Simulation summary

Sr-Zn-In compound Sr2Zn3In5 [Ibam]
functional: r²SCAN
Sr 4d contribution to N(EF) in states per eV per Sr atom: 0.34
Zn 3d contribution to N(EF) in states per eV per Zn atom: 0.009
In 5s contribution to N(EF) in states per eV per In atom: 0.044
In 5p contribution to N(EF) in states per eV per In atom: 0.37

Rh-Pt-In compound RhPtIn2 [P4/mmm]
functional: r²SCAN
reflection dip wavelength λ_dip: 600 nm
R at the reflectance dip: 41 %

Sr-Ag-Zn-Sn compound Sr2Ag4Zn3Sn [P-4m2]
functional: r²SCAN
average Sr Bader charge: 1.42 e
average Ag Bader charge: -0.64 e
average Zn Bader charge: -0.04 e
average Sn Bader charge: -0.16 e

zirconolite (Ti2ZrCaO7) [C2/c]
functional: HSE
calculated band-gap energy: 4.60 eV

Pd-Au-Al compound Pd2AuAl2 [Cmc2_1]
functional: r²SCAN
450 nm reflectance: 46 %
550 nm reflectance: 49 %
633 nm reflectance: 58 %
650 nm reflectance: 59 %

HoCu2Si2 [I4/mmm]
functional: r²SCAN
average Ho Bader charge: 1.62 e
average Cu Bader charge: -0.32 e
average Si Bader charge: -0.49 e

cesium strontium calcium antimonide (Cs2SrCaSb2) [P-4m2]
functional: r2SCAN+rVV10 shifted to the HSE06 gap
ordinary refractive index at 589 nm: 2.87
refractive index along the c axis at 589 nm: 2.94

La6Mg23Sb [Fm-3m]
functional: r²SCAN
reflection dip wavelength λ_dip: 410 nm
R at the reflectance dip: 55 %

Y2RhZn3 [Cm]
functional: r²SCAN
interband contribution to ε2 at 3 eV: 11
interband contribution to ε2 at 5 eV: 5.1

rubidium potassium copper phosphide (RbKCu4P2) [I-4m2]
functional: r2SCAN+rVV10
electron effective mass in the ab plane: 0.16 m0
conduction-band effective mass along c: 8.9 m0

Y-Pd-Ga compound Y2Pd3Ga5 [Ibam]
functional: r²SCAN
real relative permittivity (n² − k²) at 633 nm: -4.3
optical dielectric constant (imaginary part, 633 nm): 15

Rb5AgO5C [Pmm2]
functional: r2SCAN+rVV10
volume per atom: 23.9 Å3/atom

Au2InGaTe4 [I-4]
functional: r2SCAN+rVV10
formation energy: -0.23 eV/atom

Ti-Zn-Ga compound Ti6ZnGa [Pm-3]
functional: r²SCAN
remark: metallic, and in good metals electrons carry most of the heat
electron thermal conductivity ke at 300 K (WF law): 16 W/(m K)
K/G: 1.55
longitudinal sound velocity vL: 6.29 km/s
transverse sound velocity: 3.70 km/s
average speed of sound: 4.10 km/s
Debye temperature (ΘD): 484 K
κL,min: 1.2 W/(m K)

scandium zinc silicide (Sc3Zn2Si3) [Cmcm]
functional: r²SCAN
number of electrons in occupied 3d states per Sc atom: 2.0
EF-referenced center of mass of the occupied Sc 3d partial DOS: -1.89 eV
number of electrons in occupied 3d states per Zn atom: 9.9
EF-referenced center of mass of the occupied Zn 3d partial DOS: -8.01 eV
number of electrons in occupied 3p states per Si atom: 3.5
EF-referenced center of mass of the occupied Si 3p partial DOS: -3.36 eV

Cu-Au-Zn compound Cu2Au6Zn [C2/m]
functional: r²SCAN
(ρλ)_max (worst transport axis): 13.9 ×10⁻¹⁶ Ω m²

Sc-Ni-Cu compound Sc12Ni6Cu [Im-3]
functional: r²SCAN
electric field gradient Vzz at Sc: -1.47 ×10²¹ V/m²
EFG asymmetry (Sc): 0.65
Sc quadrupolar coupling constant CQ (absolute value): 7.84 MHz
position of the highest-frequency peak in the scandium NQR spectrum: 1.60 MHz
electric field gradient Vzz at Ni: -6.82 ×10²¹ V/m²
EFG asymmetry (Ni): 0.87

PtCs2ICl3 [Amm2]
functional: HSE
calculated band-gap energy: 2.94 eV

Ag2MnCr2S6 [C2/m]
functional: r²SCAN
formation energy: -0.73 eV/atom

Ni4CoFeS8 [F-43m]
functional: r²SCAN
B0: 87 GPa

RhHgTeO6 [C2/c]
functional: r²SCAN
hull distance: 30 meV atom⁻¹
cohesive energy: 3.64 eV/atom
calculated density: 7.58 g/cm^3
ΔHf (incl. SOC): -0.827 eV/atom

Ca-Sn compound CaSn5 [Immm]
functional: r²SCAN
Fermi-level density of states: 0.41 per eV per atom

lanthanum rhodium germanide (La3Rh4Ge4) [Immm]
functional: r²SCAN
modulus of rigidity: 43.1 GPa
Young's modulus of elasticity: 115 GPa
negative ratio of transverse to axial strain: 0.34
calculated density: 8.24 g/cm^3
inverse volume compressibility: 117 GPa
universal elastic anisotropy index: 0.21
measured: density 8.32 g/cm³ (U3Ni4Si4 type)

bismuth indium selenide (BiIn2Se4) [I4/m]
functional: HSE
calculated band-gap energy: 1.53 eV